Rb2BeTiSe4 (rubidium beryllium titanium selenide) in Fddd, No. 70
functional: r²SCAN+rVV10
mean Bader charge (Rb): 0.83 e
mean Bader charge (Be): 1.62 e
mean Bader charge (Ti): 1.64 e
mean Bader charge (Se): -1.23 e

Ca2Pd4GeSb3 in P-4m2, No. 115
functional: r2SCAN meta-GGA
reflectance (450 nm): 25 %
reflectance (550 nm): 58 %
reflectance (633 nm): 65 %
reflectance (650 nm): 66 %

AuOsBr6 (gold osmium bromide) in C2/m, No. 12
functional: r²SCAN+rVV10
mean Bader basin volume (Au): 22.0 Å³
mean Bader basin volume (Os): 15.4 Å³
mean Bader basin volume (Br): 31.8 Å³

Ag2Au4Sn in Cmmm
functional: r2SCAN meta-GGA
nearest neighbours (Au–Au): 2.78 Å
nearest neighbours (Ag–Au): 2.81 Å
nearest neighbours (Au–Sn): 2.85 Å

KSnSb (potassium tin antimonide) in P6_3mc, No. 186
functional: r²SCAN+rVV10
mean Bader basin volume (K): 23.8 Å³
mean Bader basin volume (Sn): 39.8 Å³
mean Bader basin volume (Sb): 44.2 Å³

Ag4SbTe in P4/mmm, No. 123
functional: r2SCAN meta-GGA
wavelength (dip in reflectance): 520 nm
reflectance (dip in reflectance): 36 %

AgNiF4 in P21/c
functional: HSE06 hybrid DFT
computed band gap: 2.1 eV

AcNpO4 (actinium neptunium oxide) in C2/c, No. 15
functional: r²SCAN shifted to the HSE06 gap
refractive index at long wavelengths: 2.08
electronic permittivity: 4.33
refractive index at 589 nm: 2.14
birefringence at long wavelengths: 0.272
birefringence at 589 nm: 0.301
Abbe number: 20